* AlSb in F$\bar{4}$3m, No. 216, interstitial hydrogen atom, charge state -1: r2SCAN H–Al distance to the 2 nearest Al neighbors 1.84 Å, H–Al stretching force constant for the 2 nearest Al neighbors 1.6 eV/Å², minimum hydrogen–antimony separation r$_{min}$ 2.95 Å, k$_{stretch}$(H–Sb) for the nearest Sb 1.3 eV/Å², hydrogen–aluminum separation for the 3rd to 4th closest neighbouring aluminum atoms 3.02 Å, H–Al bond-stretching force constant k (3rd–4th closest Al atoms) -0.2 eV/Å²
* alpha-Al2O3 in R-3c, H on O's site, charge -1, H relaxed off the site, like an interstitial beside a vacancy: PBEsol closest H···Al contact distance among Al atoms adjacent to H or to its site before relaxation 1.63 Å, longitudinal spring constant between hydrogen and its nearest aluminum atom among the neighbors of its relaxed and initial positions 7.2 eV/Å², H–Al distance for the 2nd nearest Al atom among the neighbors of H and of its initial site 1.76 Å, H–Al stretching force constant for the 2nd nearest Al atom among the neighbors of H and of its initial site 1.5 eV/Å², length of each of the 2 shortest H–O contacts, counting neighbors of H and of its unrelaxed position 2.08 Å, H–O bond-stretching force constant k (2 closest O among the neighbours of H and of its original site) 4.5 eV/Å²